Task: estimate the DFT-HSE06 result for Ni5GeP2 (Immm).
Answer: theoretical band gap 0.0 eV